First-principles data

DFT-LDA gives a neutral aluminum-on-arsenic antisite (site 3 of 5) in Al3 As5 In2 in Cm, monoclinic (30 atoms/cell) (remark: doubtful: the moment doesn't fit the electron count, so bands are partly filled on this k-mesh) a net spin moment of the cell of 0.503 μB and a largest spin moment on one atom of 0.164 μB. HSE06 hybrid DFT predicts that Cd1 Na2 S1 Te1 in P3m1, trigonal has a volume of 27 Å³/atom.